Computed values

amorphous SiO2 with 4.1 OH per nm², reaction O-[C3H9Si]* + TaCl5 → O-TaCl4* + [C3H9Si]Cl at a full inhibitor layer of (dimethylamino)trimethylsilane (bound by SiMe3(NMe2) + H* → SiC3H9* + C2H7N; 2.8 per nm²), less one molecule per cell,, 1.45 nm² cell, gas at 10 Pa by transition-state theory on r2SCAN+rVV10 (remark: not checked against measurements; one patch of a glass that a learned potential made; the slab has a lower form; with estimated vibrations) => lg(r_net / s⁻¹) per site, competing pathways excluded, T = 250 °C -9.6, lg(r_net / s⁻¹) per site, competing pathways excluded, T = 400 °C -7.6, lg(r_net / s⁻¹) per site, competing pathways excluded, T = 550 °C -6.3